Computed values

With HSE06 on r2SCAN geometries, we obtain for an In atom (bonded to 5 O at 2.08 to 2.30 Å) in amorphous InGaZnO4 of low density (5.24 g/cm³) (defect-free, quenched sample 5) (remark: such values missed their lab check, which had only other elements; a learned potential made the glass) a quadrupole coupling constant C_Q of ¹¹⁵In of -205 MHz.